Crystal; Space group; System; Theory; Remark; Result
Li2CrCl4; #15; -; HSE06; "not the ground state; doubtful"; theoretical maximum bandgap in the neighbourhood of the Fermi energy 3.224 eV
AuAg2S2; #139; -; r2SCAN+SOC; doubtful: it includes the strain energy of another functional's geometry; formation energy -0.11 eV atom⁻¹
Au2SiSb5Se6; #1; middle pair; PBEsol; -; shortest Si–Si distance 4.038 angstrom
BaCa2P2; P-3m1; neutral Ba vacancy, 45-atom cell; r²SCAN; -; "net spin magnetization integrated over the cell 2 μ_B; highest spin moment of any atom 0.183 μ_B"
Sc2InN3(001) surface; #63; film thickness 9.1 Å; HSEsol; -; theoretical E_gap 2.52 eV
rhombohedral Ni3S2(0001) surface; -; film thickness 9.3 Å; r²SCAN; -; "avg. NN distance r_NN 2.209 angstrom; height difference between the highest and lowest nuclei in the film 8.299 angstrom; shortest interatomic distance 2.171 angstrom"
Sr2ScSbO6(010) surface; #14; film thickness 11.4 Å; HSE06; -; CBM depth below vacuum 3.00 eV
Pt5S8Se2; #164; Cl_S center (site 1 of 4), 1 of 24 replaced; HSE06+D3(BJ); -; "theoretical maximum bandgap in the neighbourhood of the Fermi energy 0.650 eV; theoretical occupied-unoccupied gap 0.000 eV"